First-principles data

Task: estimate the DFT-PBEsol result for zirconium on the niobium site in AlNi2Nb [Fm-3m] (1 out of 8).
Answer: density of states within about 0.4 eV of the Fermi energy 0.699 states/eV per atom

Task: estimate the DFT-r2SCAN result for oxygen on the nitrogen site in h-ScN [P6_3/mmc] (1 out of 16).
Answer: substitutional energy -2.6 eV

Q: What does PET-OMAD-S (machine-learned potential) give for a substitutional gallium impurity in Si-I (1 out of 32)?
A: The substitutional energy is 0.3 eV.

Q: What does DFT-PBEsol give for the (1 0 0) FeLaSi surface [P4/nmm] (film thickness 8.1 Å) (remark: doubtful)?
A: The specific surface energy is 1.5 J m⁻².

Task: estimate the DFT-PBEsol result for Mo2Nb [Fmmm].
Answer: K0 247 GPa

Q: What does DFT-PBEsol give for the (0 0 1) epsilon-Ti2N surface (film thickness 4.5 Å)?
A: The E_vac − EF is 3.5 eV.

Q: What does DFT-PBE give for the (11-20) ordered Ga0.6Al0.4P surface [R3m] (film thickness 5.8 Å)?
A: The ionization potential (IP) is 5.6 eV.

Task: estimate the PBE+D3(BJ) result for an ultrathin sheet of ordered In0.75Ga0.25Se0.75S0.25 [Pm] (1L nanosheet).
Answer: average distance from each atom to its closest neighbor 2.543 angstrom, vertical height h between the lowest and highest atoms 5.417 angstrom, lattice parameter a 3.919 angstrom and unit-cell parameter b 6.796 angstrom

Q: What does PBE+D3(BJ) give for NaAg2SbS4 [I-42m] (remark: doubtful: it includes the strain energy of another functional's geometry)?
A: The formation energy is -0.3 eV per atom.

Q: What does DFT (LDA) give for Ni [Fm-3m]?
A: The magnetic moment per atom is 0.6 Bohr magnetons per atom.
Experiment gives it a saturation moment per atom of 0.6 μB (bulk value).

Task: estimate the PET-OMat-S (machine-learned potential) result for the (11-20) CdBe3S3Se surface [R3m] (film thickness 7.2 Å).
Answer: specific surface energy 0.1 J m⁻²

Task: estimate the LAK result for the (1 0 0) Al3PSb2 surface [Imm2] (film thickness 10.5 Å).
Answer: electron affinity 4.2 eV

Task: estimate the DFT-PBE result for a neutral Al-on-Ga antisite in Cu2AlGaS4 [I-4] (32-atom cell, from the pure elements).
Answer: formation energy -0.9 eV

Q: What does DFT-PBEsol give for Pd3TaTi2Ge3 [Amm2]?
A: The cell volume per atom is 15 Å³/atom.

Task: estimate the DFT-PBE result for L12 FePd3.
Answer: density of states within about 0.2 eV of the Fermi energy 0.761 states/eV per atom, spin polarization ratio near the Fermi energy -47.54 % and maximum spin magnetic moment on a single atom 3.370 μB
Measurements on it find an ordered moment of 2.73 μB (Cu3Au type, for Fe, 300 K, neutron diffraction and magnetization).

Q: What does optB88-vdW give for the (110) surface of Fe2PtNi [Pmmm] (4.2 Å film) (remark: doubtful: it includes the strain energy of another functional's geometry)?
A: The specific surface energy is 2.3 J m⁻².

Task: estimate the DFT (LDA) result for the (111) surface of fluorite-type CoSi2 [Fm-3m] (9.2 Å film) (remark: doubtful: it includes the strain energy of another functional's geometry).
Answer: specific surface energy 1.9 J m⁻²

Task: estimate the PBE+D3(BJ) result for a sheet of In2SeS [P3m1] (2 layers).
Answer: cleavage energy 0.3 J m⁻²

Q: What does PBE+D3(BJ) give for bismuth on the tin site in SnTiS3Se [P3m1] (1 out of 4)?
A: The substitutional energy is 1.3 eV.

Q: What does DFT (LDA) give for ordered In0.5Ga0.5P0.25As0.75 [R3m]?
A: The formation energy is -0.2 eV per atom.

Q: What does PBE0@PBE give for the (0 1 0) ordered In0.25Ga0.75P surface [Cm] (film thickness 7.8 Å)?
A: The theoretical band-gap energy is 2.6 eV.

Task: estimate the DFT-PBE result for ordered Ga0.5Al0.5As [Cm].
Answer: theoretical max. energy gap near EF 0.831 eV and theoretical E_LUMO − E_HOMO 0.831 eV

Q: What does LAK give for a sheet of WMoS4 [Pmma] (3 layers)?
A: The theoretical min. direct gap is 1.774 eV.
Measurements on bulk Mo0.5W0.5S2 (alloy, P63/mmc) find a smallest direct gap of 1.86 eV (300 K, A exciton transition energy, exciton binding not added).

Task: estimate the PET-OMat-S+D3(BJ) (machine-learned potential) result for the (0 0 1) CsBSe3 surface [P2_1/c] (film thickness 6.1 Å).
Answer: specific surface energy 0.3 J m⁻²